Computed values

1. orthorhombic Ga1 Nb1 (space group Cmcm), -0.5% isotropic strain within the (010) plane: HSE06 (remark: doubtful: the average over energy may be far from the value at the Fermi level itself, and can even change the other way) DOS near EF (about ±0.2 eV) 0.189 states/eV per atom
2. cubic Cd1 F6 Rb2 Zn1 (space group Fm-3m): GAM bulk modulus B 62 GPa